Calculated properties

r²SCAN run on RuNi2Cu2Al5 (P4/mmm), (110) surface, 6.3 Å film finished: density of states within about 0.2 eV of the Fermi energy = 0.475 states/eV per atom
optB88-vdW run on hexagonal SrGa5 (No. 191), (11-20) slab, t_film = 9.1 Å (remark: doubtful) finished: density of states within about 0.2 eV of the Fermi energy = 0.532 states/eV per atom
r²SCAN run on tetragonal Sr2Cu6As5 (No. 139), (101) slab, t_film = 8.2 Å (remark: doubtful: the cells may differ in a second way, such as a distortion that only some of them made, so their differences needn't come from the stated change) finished: density of states within about 0.2 eV of the Fermi energy = 0.386 states/eV per atom
r²SCAN run on monoclinic VPd2NiGe2 (No. 11), (100) slab, t_film = 12.4 Å finished: density of states within about 0.2 eV of the Fermi energy = 0.650 states/eV per atom
HSE run on tetragonal CaPtZnAl2 (No. 107), (100) slab, t_film = 6.2 Å finished: density of states within about 0.2 eV of the Fermi energy = 0.366 states/eV per atom
GGA-PBEsol run on Zr2TiSi2 (P4/mbm), (100) surface, 6.8 Å film finished: density of states within about 0.2 eV of the Fermi energy = 1.249 states/eV per atom
r2SCAN+D3(BJ)+SOC run on hexagonal Y3PtAl3Ge2 (No. 189), (10-10) slab, t_film = 18.0 Å finished: density of states within about 0.2 eV of the Fermi energy = 0.325 states/eV per atom
BLYP run on orthorhombic TaAsTe (No. 71) finished: density of states within about 0.2 eV of the Fermi energy = 0.525 states/eV per atom
r2SCAN+rVV10 run on tetragonal CaNiSb2 (No. 129), (100) slab, t_film = 8.6 Å (remark: doubtful) finished: density of states within about 0.2 eV of the Fermi energy = 0.331 states/eV per atom
GAM run on tetragonal Ti4CrPd3 (No. 123) finished: density of states within about 0.2 eV of the Fermi energy = 1.204 states/eV per atom
r2SCAN+D3(BJ) run on rhombohedral SrRhF6 (No. 166) (remark: doubtful: the run may have ended in a false, metastable or unconverged electronic or spin state) finished: density of states within about 0.2 eV of the Fermi energy = 0.633 states/eV per atom, spin polarisation in the vicinity of the Fermi level = -99.99 %
HSE run on hexagonal Sc2NS (No. 194), (11-20) slab, t_film = 8.3 Å finished: density of states within about 0.2 eV of the Fermi energy = 0.213 states/eV per atom
optB88-vdW run on rhombohedral Pd2AuSn4 (No. 166), (10-11) slab, t_film = 7.5 Å finished: density of states within about 0.2 eV of the Fermi energy = 0.379 states/eV per atom
BEEF-vdW run on trigonal SnGeTe3 (No. 162), free-standing 2D crystal, 1 ML (remark: doubtful) finished: density of states within about 0.2 eV of the Fermi energy = 0.544 states/eV per atom
HSEsol run on hexagonal EuHgPb (No. 186), (10-10) slab, t_film = 4.3 Å (remark: doubtful) finished: density of states within about 0.2 eV of the Fermi energy = 0.470 states/eV per atom
HSE run on TiPt2Cu (P4/mmm), (110) surface, 6.8 Å film finished: density of states within about 0.2 eV of the Fermi energy = 0.311 states/eV per atom